| Compound | Space group | Case | Theory | Average displacement of first-nearest-neighbor atoms away from the defect site [Å] | Largest atomic shift in the host crystal [Å] |
|---|---|---|---|---|---|
| BiSbTe2 | P3m1 | neutral Te-on-Sb antisite (site 3 of 3), 36-atom cell | DFT (LDA) | 0.102 | 0.105 |